{"compound": "tetragonal ordered Sc0.5Al0.5N", "space_group": "No. 123", "system": "(110)-oriented surface, 4.3 Å film", "method": "MACE-MPA-0+D3(BJ) (machine-learned potential)", "specific surface energy [J/m²]": 1.43}
{"compound": "Li4Rh2HgSi", "space_group": "R3m", "system": "Ge substituting for Si, 1 in 4", "method": "DFT-LDA", "mean density of states in a window of roughly ±0.4 eV centred on EF [states/eV per atom]": 0.384}
{"compound": "SnSi3Ge4", "space_group": "R3m", "system": "Al substituting for Si (site 1 of 3), 1 in 12", "method": "SevenNet-0 (machine-learned potential)", "substitutional energy [eV]": -0.12}
{"compound": "trigonal PdTeSe", "space_group": "No. 156", "system": "P_Se, 1 in 9", "method": "DFT-LDA", "mean density of states in a window of roughly ±0.4 eV centred on EF [states/eV per atom]": 0.389}
{"compound": "zincblende Si0.5Ge0.5", "system": "(110)-oriented surface, 7.9 Å film, hydrogen-capped", "method": "DFT (PBE)", "ionization potential (IP) [eV]": 4.66}
{"compound": "orthorhombic Li2GeO3", "space_group": "No. 36", "system": "(100)-oriented surface, 14.4 Å film", "method": "HSE06@PBE", "electron affinity [eV]": 1.98}
{"compound": "monoclinic ordered SnS0.5Se1.5", "space_group": "No. 6", "system": "2D sheet, 3 layers", "method": "PBE+D3", "remark": "doubtful", "ionization potential (IP) [eV]": 6.41}
{"compound": "monoclinic ordered Ta0.5Nb0.5P", "space_group": "No. 7", "method": "DFT (PBEsol)", "ΔEf [eV atom⁻¹]": -1.06}
{"compound": "hexagonal CsVBr3", "space_group": "No. 194", "system": "neutral v_Br, 30-atom cell", "method": "DFT (PBEsol)", "remark": "not the ground state", "total magnetization of the cell [Bohr magnetons]": 19, "maximum local spin moment [Bohr magnetons]": 2.624}
{"compound": "cubic NbO", "space_group": "No. 221", "system": "Se_O, 1 in 12", "method": "r2SCAN meta-GGA", "mean density of states in a window of roughly ±0.4 eV centred on EF [states/eV per atom]": 0.376}
{"compound": "hexagonal K3P", "space_group": "No. 194", "system": "(0001)-oriented surface, 4.9 Å film", "method": "DFT (PBEsol)", "ionization potential (IP) [eV]": 2.03}
{"compound": "rocksalt HfC", "space_group": "No. 225", "system": "(110)-oriented surface, 6.5 Å film", "lab value": "HfC (phase not stated): mean surface energy = 1.825 J/m² (1773 K, multiphase equilibrium)", "method": "DFT-LDA", "specific surface energy [J/m²]": 3.99}
{"compound": "tetragonal Na3PaF8", "space_group": "No. 139", "system": "neutral V_F, 24-atom cell", "method": "DFT (PBEsol)", "total magnetization of the cell [Bohr magnetons]": 1, "maximum local spin moment [Bohr magnetons]": 0.498}
{"compound": "trigonal PbCdI4", "space_group": "No. 156", "system": "Au_Cd, 1 in 4", "method": "PBE+D3(BJ)", "calculated maximum gap around the Fermi energy [eV]": 1.191, "calculated energy gap between occupied and unoccupied states [eV]": 0.115}
{"compound": "hexagonal ordered Mg0.5Zn0.5Se", "space_group": "No. 186", "system": "(10-10)-oriented surface, 10.6 Å film", "method": "DFT (PBEsol)", "specific surface energy [J/m²]": 0.53}
{"compound": "monoclinic Ba2BiTaO6", "method": "SevenNet-0 (machine-learned potential)", "ΔEf [eV atom⁻¹]": -2.59}